When a selenium dopant on a fluorine site (Se_F) in K3H2F (No. 71) (1 of 5 replaced) is calculated with PBEsol+SOC (remark: doubtful: the moment doesn't fit the electron count, so bands are partly filled on this k-mesh), the net spin moment of the cell is 0.678 μB, the largest spin moment on one atom is 0.242 μB and the largest orbital moment on one atom, in size is 0.046 μB.

We ran LDA on a neutral Sc vacancy (site 2 of 2) in Sc4SnC2Se (P-6m2) (32-atom cell) and found that its density of states within about 0.4 eV of the Fermi level is 0.335 states/eV per atom.

We ran PBEsol on a calcium dopant on a scandium site (Ca_Sc) in ScGeTaO6 (No. 102) (1 of 4 replaced) and found that its calculated widest gap near the Fermi level is 2.494 eV and its calculated gap between filled and empty levels is 0.000 eV.

When a neutral titanium-site vacancy (V_Ti) in Ti6Al2N (No. 225) (supercell of 36 atoms) is calculated with r2SCAN, the density of states within about 0.4 eV of the Fermi level is 0.952 states/eV per atom.

We ran r2SCAN on the (11-20) surface of LaIrCoO6 (No. 149) (7.6-Å-thick slab) (remark: doubtful: the run may have ended in a false, metastable or unconverged electronic or spin state) and found that its magnetic moment is 0.33 μB per atom.

We ran PBEsol on the (100) surface of Au4Ag3Sn2 (No. 12) (8.7-Å-thick slab) and found that its mean distance to the nearest neighbour is 2.770 Å, its distance between the film's outermost nuclei is 7.189 Å and its shortest distance between two atoms is 2.723 Å.

We ran LDA on a neutral In-on-Zn antisite in ScInZnSe3 (Cmcm) (36-atom cell, from the pure elements) and found that its formation energy is 1.48 eV.

When the (10-10) surface of AgGa3Al (P63mc) (5.1 Å film) is calculated with PBEsol, the surface energy is 0.70 J/m².

We ran BLYP on the (010) surface of CaYCuTe3 (No. 11) (4.2-Å-thick slab) and found that its ionization energy is 4.67 eV.

We ran r2SCAN on a neutral copper-site vacancy (V_Cu) in BaPd2Cu3 (No. 191) (36-atom simulation cell, with respect to the elemental phases) and found that its formation energy is 0.87 eV.

We ran PBEsol+DMFT on Fe6Si (No. 166) and found that its largest lasting moment of a d shell in the paramagnet is 2.192 μB and its largest instantaneous moment of a d shell is 2.533 μB.

We ran HSE12 on an isolated sheet of ordered SnS1.2Se0.8 and found that its calculated widest gap near the Fermi level is 2.039 eV and its calculated gap between filled and empty levels is 2.039 eV.